With RPBE, we obtain for C at the Σ7 (321)[-111] symmetric tilt grain boundary in bcc W (1.06 solute atoms per nm²) (remark: the same calculation in r2SCAN missed its lab check) a segregation energy at the most favorable segregation site, referenced to the lowest-energy bulk W site (negative means segregation is favorable) of -2.02 eV.